DFT results

crystal  space group  system  functional  remark  result
tetragonal Rh2RuTa  P4/mmm, no. 123  -  HISS  -  cell volume per atom 14.1 Å3/atom
monoclinic Mo3Ni2  C2/m, no. 12  -  SevenNet-l3i5 (machine-learned potential)  without LO-TO splitting  top zone-centre optical mode 223 cm⁻¹
tetragonal Ag2Ba2F2SeTe  P4mm, no. 99  +1.5% biaxial strain in the (100) plane  PBEsol+D3(BJ)  -  strain energy 2.697 meV/atom; mean in-plane stress (negative in compression) 1.464 GPa
tetragonal Al2SiTe  I-42d, no. 122  +2.25% shear strain between [001] and [100]  rSCAN  -  strain energy 1.744 meV/atom; shear stress σs 0.941 GPa